## tetragonal Tl2SeI4 (101) in I4/mmm, #139, 5.9 Å thick film
HSE06+BSE results
lowest direct exciton binding energy: 1.516 eV
lowest dipole-allowed exciton energy: 1.737 eV

## rhombohedral ordered Hf0.25Zr0.75Se2 in R-3m, #166, freestanding sheet, 1 ML
HSE06+BSE results
lowest direct exciton binding energy: 0.427 eV